Simulation summary

RPBE on r2SCAN geometries predicts that dissolved V in trigonal Ta2C in P-3m1, trigonal (chemical potentials bounded by the elemental phases or spontaneous vacancy formation, competing compounds not considered) (remark: not checked against measurements) has a Ta-rich equilibrium activation enthalpy of interstitial diffusion, with its most stable site as the zero of energy of 7.78 eV and a C-rich equilibrium activation enthalpy of interstitial diffusion, with its most stable site as the zero of energy of 8.77 eV.
r2SCAN on HSE06 geometries gives the Si_Ga–Li_Ga complex in GaN (charge 0, spin 1/2, about Cs symmetry, nucleus: N with 4 Ga at 1.95 to 1.96 Å, 2.99 Å from the atom with the most spin, mean of 2 alike) a ¹⁴N nuclear quadrupole coupling constant of 0.24 MHz and a Voronoi spin population of the atom of 0.049 electrons.
RPBE on rescaled r2SCAN geometries predicts that a free-standing 1.14 nm thick (110) film of cubic Cu in Fm-3m, cubic (9 atomic layers thick, top surface covered by an ordered oxygen overlayer at 5.5 atoms nm⁻²) (remark: not checked against measurements) has a [E(slab + n O) − E(slab) − (n/2) E(O2)]/n without ZPE of -1.26 eV.
PW6B95-D3(BJ)//ωB97X-D3(BJ) gives the gas-phase abstraction Ru(CH2CHCH2)2(cod) + H → Ru(cyclo[CH2CH2CHCHCH2CHCHCH])(CH2CHCH2)2 + H2 (cod: 1,5-cyclooctadiene) (remark: the same calculation in ωB97M-V missed its lab check on activation energies) a ΔH‡ (298 K, doublet path, vs. separated reactants) of 4.3 kJ/mol.
DFT-r2SCAN gives the Zn_Ga–Fe_Ga complex in beta-Ga2O3 in C2/m, monoclinic (lowest-energy structure taken separately for each charge) (remark: the spin is unsure; the supercell may bias an open shell's anisotropy; not checked against measurements) an algebraically smallest eigenvalue of P_ij, the elastic dipole tensor, in the +1 charge state with E_F at the valence-band edge (positive if the crystal expands) of -2.8 eV, an intermediate principal component of the defect elastic dipole in charge state +1, Fermi energy at the valence-band maximum, positive for a defect that expands the host of -1.8 eV and a largest elastic dipole eigenvalue at charge +1, Fermi energy at the valence-band maximum (positive if the lattice expands) of 0.2 eV.
RPBE//r2SCAN+rVV10 predicts that Al(100) slab, initially bare, with Br surface coverage of 3.1 atoms per square nanometre (1.27 nm² slab cell) (remark: a rebuilt layer, which a real surface needn't reach; r2SCAN+rVV10 missed its lab check on level shifts) has a work function of 4.87 eV and a work function shift with respect to the unmodified surface of 0.63 eV.
r2SCAN+rVV10//rev-vdW-DF2 gives the reaction Ru(dmpd)2* → Ru(dmpd)* + dmpd* on Ru(10-15) precovered with 5.9 O per nm² (1.69 nm² cell, dmpd: 2,4-dimethylpentadienyl) (remark: the same calculation in rev-vdW-DF2 missed its lab check on clean surfaces' barriers; the layer rearranges into a higher form than its reference, and a lower one may exist; the search may have missed a lower arrangement of the layer; only an estimate, as no saddle converged; DFT didn't follow the whole path) an activation energy from the adsorbed reactant of 0.68 eV and an apparent activation energy relative to the gas-phase reactant of -2.71 eV.
ωB97X-D3(BJ) gives the transition state of the gas-phase ligand exchange WO2Cl2 + Ga(CH3)3 → WO2(CH3)Cl + Ga(CH3)2Cl (singlet path) an imaginary-mode wavenumber (magnitude) of 111 1/cm, an O–Ga distance for the extra bond between the two reactants of 2.00 Å, a MBO of the extra O–Ga bond between the two reactants of 0.52 and a Hirshfeld fragment charge (first reactant) of -0.21 e.
transition-state theory on PBEsol with r2SCAN+rVV10's prefactor gives a single Sb adatom at a close-packed step of Ag(100) (remark: the same calculation in r2SCAN+rVV10 missed its lab check on barriers) a step-edge diffusion hop rate per path along the lower side of the step at 25 °C of 420000 s⁻¹, a step-edge diffusion hop rate per path along the lower side of the step at 100 °C of 9.6e+06 s⁻¹, a step-edge diffusion hop rate per path along the lower side of the step at 250 °C of 3.4e+08 s⁻¹ and a step-edge diffusion hop rate per path along the lower side of the step at 400 °C of 2.4e+09 s⁻¹.
HSE06 on r2SCAN+rVV10 geometries gives substitutional Ga on the Ti site at the (101)-oriented head-to-tail 90° domain wall of tetragonal PbTiO3 (net defect charge -1, site x = 0.5, y = 0.5, z = 0.5 in the nonpolar parent's cell, 89 Å² of domain boundary per defect) (remark: not checked against measurements; the periodic cell distorts the wall's potential step; uncorrected for its images' field, which can attract the wall) a binding energy between defect and domain wall, E_b > 0 for attraction of 0.105 eV and an unsigned energy difference of the defect between the two domains of 0.003 eV.
RPBE on rescaled rev-vdW-DF2 geometries predicts that inward migration of C at Al-terminated γ-TiAl(110) (indices of the four-atom cell, 1.5 C atoms/nm², from its most stable site up to 2.15 Å deep to that 2.15 to 5 Å deep) (remark: not checked against measurements; a whole plane shifted sideways, so it may depend on the slab's size) has an overall barrier height excluding zero-point energy of 2.47 eV.
DFT-HSE06 predicts that the polar Pca2₁ phase of HfO2 with 9.38 cat.% Sc and 9.38 cat.% V (0 GPa, Hf26Sc3V3O64 quasirandom supercell, single configuration) has a mean static relative permittivity at constant strain of 26.7, a clamped static relative permittivity along a (long axis) of 23.2, a b-axis static k value at fixed strain of 27.4 and a polar-axis (c) static dielectric constant, strain-clamped of 29.4.
rev-vdW-DF2 on r2SCAN+rVV10 geometries gives one N2 molecule in amorphous Al3O3N network (lowest-energy site in one cell, centered 1.58 Å from the nearest atom of the pristine glass, shortest contact N–Al 2.13 Å) (remark: not checked against measurements; a learned potential made the glass; bonds of the glass change; for the intact gas, which may also react with the glass) a dissolution energy (referenced to the free gas, negative if favorable) of 1.71 eV.
DFT-HSE06 gives La on Zr's site next to interstitial H in monoclinic ZrO2 in P21/c (charge -1, spin 1/2, about C1 symmetry, nucleus: Zr with 7 O at 2.09 to 2.27 Å, 3.32 Å from the atom with the most spin) (remark: hardly checked against measurements for such a metal; this charge is never the stable one; the orbital term is left out, and may be large; the isotropic part lacks core polarization) an axial hyperfine parameter b of ⁹¹Zr (defined by A∥ = a + 2b) of -5.26 MHz.
LAK with a full core hole on r2SCAN geometries gives an O atom (of a hydroxyl; neighbours Zn at 2.03 Å (which has 4 O), Zn at 2.07 Å (4 O), In at 2.33 Å (6 O); H at 0.965 Å; 0.97 Å from the defect) at interstitial H (charge +1; as a hydroxyl; nearest metals Zn at 2.6 Å, Zn at 2.6 Å, Zn at 2.7 Å, In at 2.9 Å and Ga at 3.1 Å) in non-crystalline InGaZnO4 formed by cooling at 270 kelvin per picosecond (broadened by 1 eV, energy scale aligned to the experimental peak of ZnO) (remark: not checked against measurements; a learned potential made the glass) an O K-edge absorption cross section at the 1st of 3 peaks of 1.14 Mb, a X-ray absorption cross-section σ at the 2nd of 3 O K-edge peaks of 0.59 Mb and a σ_peak (O K-edge XAS, peak 3 of 3) of 0.51 Mb.
DFT-r2SCAN predicts that the Au_i defect in 4H-SiC (4H host, defect of charge -1 at the Si site having 4 C atoms between 1.88 and 1.89 Å away) has a net Bader charge of one carbon atom located 2.9 Å from the center of the defect, for the higher-valued of 2 kinds of site there of -2.68 e, a Si Bader charge (one atom, 3.3 Å from the defect center) of 2.77 e, a Bader charge on a single Si atom at 3.6 Å from the defect centre, the lower of 2 distinct values there of 2.68 e, a net Bader charge of one silicon atom located 3.6 Å from the center of the defect, for the higher-valued of 2 kinds of site there of 2.75 e, an avg. Bader charge (3 Si sites, 3.7 Å from defect center) of 2.75 e and an avg. Bader charge (2 C sites, 5.3 Å from defect center) of -2.75 e.
DFT-HSE06 predicts that the H_i–Al_Y complex in cubic Y2O3 (charge 0, spin 1/2, on the Y site with 6 O at a mean 2.28 Å, about C1 symmetry, nucleus: O with 4 Y at 2.24 to 2.30 Å and 1 H at 2.45 Å, 2.45 Å from the atom with the most spin) (remark: this charge is never the stable one) has a ¹⁷O A-tensor eigenvalue of smallest magnitude of -3.40 MHz, a ¹⁷O A-tensor eigenvalue of intermediate magnitude of -3.65 MHz, a ¹⁷O HFC principal value A_ii (greatest in magnitude) of -19.2 MHz and a core-polarization contribution to the ¹⁷O isotropic hyperfine coupling constant of 4.09 MHz.
RPBE on rescaled r2SCAN geometries predicts that a free-standing 1.24 nm thick (111) film of cubic NiSi2 in Fm-3m, cubic (atomic layers: 12, termination: Si on Ni (both surfaces), as-cut outer layer spacing: 0.78 Å, adsorbate: N (ordered, top surface), coverage: 8 atoms/nm², temperature: 300 K, current direction: [10-1]) (remark: not checked against measurements) has a width-normalized ballistic conductance of 5.92 G₀/nm, a specific ballistic conductance G_b/A of 0.362 ×10¹⁵ S/m², a Sharvin conductance per unit area relative to the bulk value of 0.609, a ratio of electrical conductivity to that of the bulk for a common constant relaxation time of 0.398 and a ballistic conductance normalised by that of the bare film for the same transport direction of 0.643.
r2SCAN molecular dynamics predicts that one impact of a neutral 25 eV He atom on clean W(100) (normal incidence, impact parameter 0.55 Å to a topmost W and 1.49 Å to a second W 1.5 Å below the top, T = 0 K, at maximum force on the projectile) (remark: one trajectory, not a mean) has a force on the bombarding species of 85.6 eV/Å, a distance r from the incident particle to the nearest W atom of 1.04 Å, a depth z of the projectile (z = 0 at the topmost host atom, z > 0 below) of -0.83 Å and a kinetic energy of the projectile of 6.49 eV.
DFT-HSE06 gives an O vacancy with added S near the interface of amorphous HfO2 on amorphous InGa3Zn2O8 (0.7 Å into the amorphous InGa3Zn2O8 from interface 1) (remark: one site in one model; one charge is only metastable; the glass itself may hold the carrier; includes a wider rearrangement of the stack; an unsure charge correction; this method missed its lab check) an E_t − E_v (+6/+5), a-InGa3Zn2O8 of 3.64 eV.
HISS gives a near-interface oxygen vacancy in the Al2O3/In-terminated InP(001) stack (5.8 Å into the amorphous Al2O3 from interface 1, the upper cation-terminated (001) face of InP against Al2O3, total charge +1, reaction: H in the O vacancy → the vacancy + H on a nearby anion) (remark: one path at one site in one model; the products have a lower arrangement; not checked against measurements) an E_TS − E_FS of 0.20 eV and a reaction energy of 2.24 eV.
r2SCAN+rVV10//rev-vdW-DF2 predicts that the reaction 7 Al(CH3)3(g) + ZrF4(g) → ZrAl3(s) + 4 AlF(g) + 21 CH3(g) (remark: this method missed its lab check, putting depositions too far uphill) has a ΔE_rxn (electronic) of 40.29 eV, a reaction Gibbs energy at 200 °C with all gaseous species at partial pressures of 1 bar of 27.57 eV, a reaction Gibbs energy at 300 °C with all gaseous species at partial pressures of 1 bar of 25.31 eV and a reaction Gibbs energy at 400 °C with all gaseous species at partial pressures of 1 bar of 23.08 eV.
DFT-HSE06 predicts that a Si vacancy near the interface of SiO2 on relaxed Si0.75Ge0.25(001) (7.9 Å into the Si0.75Ge0.25 from interface 1, at a site bonded to 1 Ge + 3 Si) (remark: one site in one model; this method missed its lab check) has a Fermi-contact term A_iso for Si-29, atom of highest spin density, q = +1 of -328.9 MHz.
DFT-r2SCAN predicts that W on Be's site in wurtzite BeO in P63mc has a distance between W and its nearest neighbor O in the -3 charge state of 1.92 Å and a magnitude of the W displacement from its lattice site for defect charge -3 of 0.39 Å.
r2SCAN+rVV10//rev-vdW-DF2 predicts that CH3CH2CH2CH2 on the mixed aluminum/ruthenium-terminated RuAl (110) surface (remark: the same calculation in rev-vdW-DF2 missed its lab check; the slab's lower magnetic state isn't used) has an E_form using CH4 gas and H2 gas as references of 1.92 eV.
optB86b-vdW on r2SCAN geometries predicts that dissolved Mn in cubic HfC in Fm-3m, cubic (chemical potentials bounded by the elemental phases or spontaneous vacancy formation, competing compounds not considered) (remark: the same calculation in r2SCAN missed its lab check) has an activation energy for C-vacancy-mediated diffusion at equilibrium under Hf-rich conditions, referenced to the most stable site of 4.18 eV and an equilibrium activation energy for diffusion by the C vacancy mechanism, relative to its most stable site (C-rich limit) of 8.43 eV.
DFT-r2SCAN gives the Cu_i–Y_Hf complex in monoclinic HfO2 (charge -2, atom: O with 1 Cu at 2.00 Å, 2 Hf at 2.07 to 2.12 Å and 1 Y at 2.31 Å, 2.0 Å from the defect) a QTAIM atomic charge of O in the ground state of -1.28 e and a change in O Bader charge relative to the perfect crystal of 0.02 e.
ωB97X-D3(BJ) predicts that the entrance-channel complex of the gas-phase ScBr2Cl + HCl → ScBrCl2 + HBr protolysis (singlet spin state) has an entropy relative to the separated reactants at 298 K and 1 bar of -119.4 J/(mol K) and a Hirshfeld fragment charge (first reactant) of -0.27 e.
DFT-HSE06 gives an oxygen vacancy near the a-Al2O3/β-Ga2O3(-201) interface (site 1.1 Å inside β-Ga2O3, measured from interface 1, coordinated by 3 Ga) (remark: one site in one model; this method missed its lab check) a Fermi-contact term A_iso for Ga-69, atom of highest spin density, q = +1 of 805.0 MHz.
HSE06 on r2SCAN geometries gives an O atom (bonded to 4 In; 2.73 Å from the defect) at an O vacancy holding one H (charge +1; as H on metal; the missing O was bonded to 4 In; nearest metals In at 1.9 Å, In at 2.2 Å, In at 2.2 Å, In at 2.7 Å and In at 3.4 Å) in amorphous form of In2O3 (remark: such values missed their lab check; a learned potential made the glass) a C_Q (e²qQ/h) of ¹⁷O of -1.38 MHz.
r2SCAN+rVV10//rev-vdW-DF2 predicts that the CH3CH2OH* → CH2CH2OH* + H* step on an Rh(111) slab with 2.5 Me-amd per nm² already adsorbed (1.57 nm² cell, Me-amd: N,N'-dimethylacetamidinate) (remark: the same calculation in rev-vdW-DF2 missed its lab check on clean surfaces' barriers; any barrier to entering the layer is left out; the slab's lower magnetic state isn't used) has an apparent activation energy relative to the gas-phase reactant of -0.14 eV.
DFT-HSE06 gives a Hf atom (bonded to 6 O at 2.00 to 2.27 Å; 3.1 Å from the defect's centre; 4.4 Å into the amorphous HfO2 from the interface) at an O vacancy (charge +2; 5.5 Å into the amorphous HfO2 from the interface) in a stack of non-crystalline HfO2 layer over a non-crystalline In3GaZn2O8 underlayer (remark: one small model of the interface; includes a wider rearrangement of the stack; atoms move off their sites) a ground-state Hf partial charge from intrinsic atomic orbitals of 1.61 e.